Calculated properties

Gd(NH3)Br3 in P-1 by r2SCAN+rVV10 => N–H nearest-neighbor distance 1.02 angstrom, Gd–N nearest-neighbor distance 2.45 angstrom, H–Br nearest-neighbor distance 2.48 angstrom, Gd–Br nearest-neighbor distance 2.73 angstrom
FrScF4 (francium scandium fluoride) in Cmcm, no. 63 by DFT-r2SCAN => electron density-of-states effective mass 3.8 m0, conduction band effective density of states N_c at 300 K 1.9e+20 cm^-3, energy separation between the two lowest conduction bands 0.51 eV, hole effective mass 5.7 m0, density-of-states mass m_d* for holes 8.2 m0, effective valence band density of states (300 K) 5.9e+20 cm^-3
ScPd5P in P4/mmm by DFT-r2SCAN => average volume per atom 15.3 Å³ per atom
AgCu2TaS4 (silver copper tantalum sulfide) in P-42m, no. 111 by DFT-r2SCAN => effective mass of electrons 1.20 m0